DFT results

The reaction [C8H17O3P]H* + MoCl5 → [C8H17O3P]MoCl4* + HCl at a full inhibitor layer of octylphosphonic acid (bound by OctPO3H2 + OH* → PC8H18O3* + H2O; 4.1 per nm²) on amorphous SiO2 film surface with an areal OH density of 4.1/nm² (1.45 nm² surface unit cell) was studied in optB88-vdW//r2SCAN+rVV10 (remark: not checked against measurements; one patch of a glass that a learned potential made; the slab has a lower form), where its reaction energy from the separated reactants to the adsorbed products equals 0.77 eV and its ΔEr for non-interacting reactants going to non-interacting products equals -0.18 eV.
Within RPBE//r2SCAN+rVV10, the reaction Hf(MeCp)2Me2 → Hf(MeCp)2Me* + Me* (Hf(MeCp)2Me2 = dimethylbis(methylcyclopentadienyl)hafnium) on Cu(111) (clean surface) (1.48 nm² surface unit cell) (remark: not checked against measurements) is found to have a reaction energy from the separated reactants to the adsorbed products of 1.49 eV.
Within transition-state theory on ωB97M-V//r2SCAN+rVV10, tetrakis(ethylmethylamido)hafnium adsorbed on F-terminated amorphous Al2O3 (7.2 F nm⁻²) (2.22 nm² surface unit cell) (remark: not checked against measurements; includes a rearrangement of the surface; one patch of a glass that a learned potential made; the slab has a lower form) is found to have an Arrhenius activation energy of molecular desorption at 250 °C of 3.14 eV, a log10 of the rate constant for non-dissociative desorption in s⁻¹ at 150 °C of -13.1, a log10 of the rate constant for non-dissociative desorption in s⁻¹ at 250 °C of -6.0, a log10 of the rate constant for non-dissociative desorption in s⁻¹ at 350 °C of -1.1 and a log10 of the rate constant for non-dissociative desorption in s⁻¹ at 450 °C of 2.4.
Within r2SCAN+rVV10, bis(ethylcyclopentadienyl)ruthenium adsorbed on Co(0001), with a full layer of H in fcc hollows (0.84 nm² cell) (remark: not checked against measurements; crowded by its periodic images) is found to have a molecular adsorption energy (negative if bound) of -0.97 eV.
Within transition-state theory on HSE06-D3(BJ)//r2SCAN+rVV10, RuO4 adsorbed on aminated monoclinic HfO2(001), with 3.8 bridging NH2 and 3.8 bridging OH per nm² (1.06 nm² cell, gas at 10 Pa) (remark: not checked against measurements; includes a rearrangement of the surface; the slab has a lower form) is found to have a log10 of the equilibrium site occupancy (fraction of sites) by the intact molecule at 250 °C, neglecting reactions of -8.4.
Within optB88-vdW//r2SCAN+rVV10, the reaction 4 PC8H18O3* → P2C16H34O5* + PC8H19O3* + PC8H17O3* + H2O* at a full inhibitor layer of octylphosphonic acid (bound by OctPO3H2 → PC8H18O3* + ½ H2; 5.0 per nm²) on bare TiN(100) slab (1.78 nm² surface unit cell) (remark: r2SCAN+rVV10 missed its lab check on layers' densities and losses; a higher saddle may lie on the way; other bonds change too; the saddle may be that of another motion) is found to have a kinetic barrier of 1.75 eV.
Within optB88-vdW//r2SCAN+rVV10, the reaction C8H20NSi* + H2O → SiMe2(nBu)(NMe2) + OH* at a full inhibitor layer of butyl(dimethylamino)dimethylsilane (bound by SiMe2(nBu)(NMe2) → SiC8H20N* + ½ H2; 2.0 per nm²) on W(110) (clean surface) (1.48 nm² surface unit cell) (remark: r2SCAN+rVV10 missed its lab check on layers' densities and losses) is found to have a reaction energy from the separated reactants to the adsorbed products of -1.00 eV, a ΔEr for non-interacting reactants going to non-interacting products of 0.27 eV and a ΔE_des (gaseous product) of 1.27 eV.
The reaction Ru(tmm)(CO)3 → Ru(tmm)(CO)2* + CO (Ru(tmm)(CO)3 = tricarbonyl(trimethylenemethane)ruthenium) on β-Si3N4(0001) functionalized with Si-H (6.0 nm⁻²) and NH (6.0 nm⁻²) (1.50 nm² slab cell, gas phase at 10 Pa) was studied in transition-state theory on r2SCAN+rVV10 (remark: this method missed its lab check on sticking probabilities; from a constrained structure, not a true saddle; with estimated vibrations), where its log10(r_net / s⁻¹) per site at 150 °C, competing reactions neglected equals -16.1, its log10(r_net / s⁻¹) per site at 250 °C, competing reactions neglected equals -13.3, its log10(r_net / s⁻¹) per site at 350 °C, competing reactions neglected equals -11.5 and its log10(r_net / s⁻¹) per site at 450 °C, competing reactions neglected equals -10.1.
Within transition-state theory on HSE06-D3(BJ)//r2SCAN+rVV10, the reaction O-H* + Ru(PhEt)(Et-chd) → O-Ru(PhEt)(Et-chd·H)* (Ru(PhEt)(Et-chd) = (1-ethyl-1,4-cyclohexadiene)(ethylbenzene)ruthenium) on (0001)-oriented 4H-SiC whose topmost Si atoms each carry one OH (0.98 nm² slab cell, gas phase at 10 Pa) (remark: r2SCAN+rVV10 missed its lab check on sticking probabilities; a lower path may exist; crowded by its periodic images; on the hexagonally stacked one of this polytype's two terraces) is found to have an Arrhenius Ea of the reaction from the adsorbed state at 250 °C of 2.00 eV, a log10 of the surface reaction rate constant relative to the adsorbed state, k in s⁻¹, T = 250 °C of -6.4, a log10 of the rate constant of the reverse reaction in s⁻¹ at 250 °C of 8.2 and a log10 of the one-way (forward) rate per site in s⁻¹ at 250 °C, with no reverse reaction of -12.5.
Co(CO)3(NO) adsorbed on a full inhibitor layer of (dimethylamino)trimethylsilane (bound by SiMe3(NMe2) → SiC5H14N* + ½ H2; 1.9 per nm²) on Ru(0001) (clean surface) (1.57 nm² surface unit cell) was studied in r2SCAN+rVV10 (remark: it binds more strongly between the inhibitors), where its minimum C(molecule)–H(inhibitor) distance equals 2.74 angstrom, its elevation of the precursor's Co above the highest non-hydrogen atom of the undisturbed layer equals 2.3 angstrom and its total Bader charge of the adsorbed molecule equals -0.12 e.
Tricarbonyl(trimethylenemethane)ruthenium adsorbed on a full inhibitor layer of 3-hexyne (bound by hexyne + H* → C6H11*; 2.7 per nm²), less one molecule per cell, on native oxide of tungsten, modeled as amorphous WO3 with 4.1 OH per nm² (1.46 nm² surface unit cell) was studied in transition-state theory on optB88-vdW//r2SCAN+rVV10 (remark: not checked against measurements; one patch of a glass that a learned potential made; with estimated vibrations), where its Arrhenius activation energy of molecular desorption at 250 °C equals 0.79 eV, its log10 of the rate constant for non-dissociative desorption in s⁻¹ at 150 °C equals 8.1, its log10 of the rate constant for non-dissociative desorption in s⁻¹ at 250 °C equals 9.9 and its log10 of the rate constant for non-dissociative desorption in s⁻¹ at 350 °C equals 11.2.
The reaction MoOCl3* + H2 → MoHCl3(OH)* on a-TiO2 (4.1 OH/nm²) bearing O-MoOCl3* from O-H* + MoOCl4 → O-MoOCl3* + HCl (1.46 nm² slab cell, gas phase at 10 Pa) was studied in transition-state theory on rev-vdW-DF2//r2SCAN+rVV10 (remark: not checked against measurements; one patch of a glass that a learned potential made; the product can fall back, so it assumes a further step that takes 1 s; with estimated vibrations), where its log10(r_net / s⁻¹) per site at 150 °C, competing reactions neglected equals -18.8, its log10(r_net / s⁻¹) per site at 250 °C, competing reactions neglected equals -17.2, its log10(r_net / s⁻¹) per site at 350 °C, competing reactions neglected equals -16.1 and its log10(r_net / s⁻¹) per site at 450 °C, competing reactions neglected equals -15.2.